DFT results

Formula; System; Functional; Remark; Quadrupole coupling C_Q of ⁷¹Ga [MHz]; Field-gradient asymmetry η
low-density non-crystalline InGaZnO₄ (mass density 5.24 g/cm³); "Ga atom (bonded to 4 O; 3.08 Å from the defect) at an O vacancy holding one H (charge +1; as H on metal; the missing O was bonded to 1 In and 2 Zn; nearest metals Zn at 1.8 Å, In at 2.2 Å, Zn at 2.9 Å, Ga at 3.1 Å and Ga at 3.2 Å)"; r²SCAN; "such values missed their lab check; a learned potential made the glass"; 13.2; 0.85